Calculations on cubic perovskite NbBaO3 (species: O2) with r2SCAN yield a ΔE for O2 release of 9.93 eV per molecule and a mass of O2 liberated in step 1 per unit mass of starting material of 3.8 %.

With r2SCAN, we obtain for mercury cadmium oxide (HgCd5O6) [C2/m] (species: O2) a ΔE for O2 release of 1.80 eV per molecule and a mass of O2 liberated in step 1 per unit mass of starting material of 1.9 %.

Calculations on V4Si4O13 [P-1] with r2SCAN+U (remark: the crystal is unstable) yield a ΔE for O2 release of 4.49 eV per molecule.

Calculations on lithium uranium oxide (LiUO3) [R3c] with r2SCAN+U yield a ΔE for O2 release of 5.60 eV per molecule and a mass of O2 liberated in step 1 per unit mass of starting material of 1.8 %.

Calculations on Pb5ZrTi4O15 [Cmm2] with r2SCAN+U (remark: the crystal is unstable) yield a ΔE for O2 release of 4.97 eV per molecule.

With r2SCAN, we obtain for copper molybdenum oxide (Cu3Mo2O9) [Pnma] (remark: the crystal is unstable) a ΔE for O2 release of 2.81 eV per molecule.

With r2SCAN, we obtain for strontium iridium oxide (Sr4Ir6O19) [I23] a ΔE for O2 release of 0.99 eV per molecule and a mass of O2 liberated in step 1 per unit mass of starting material of 0.9 %.

Calculations on barium scandium iridium oxide (Ba3ScIr2O9) [P6_3/mmc] with r2SCAN yield a ΔE for O2 release of 3.55 eV per molecule and a mass of O2 liberated in step 1 per unit mass of starting material of 1.9 %.

Calculations on Ca3Y2Si3O12 [Pnma] (species: O2) with r2SCAN yield a ΔE for O2 release of 9.81 eV per molecule and a mass of O2 liberated in step 1 per unit mass of starting material of 2.8 %.